Computed values

Q: What does r2SCAN+rVV10 give for Li2Ge2S5 (No. 25)?
A: The magnetic moment is 0.00 μB per atom.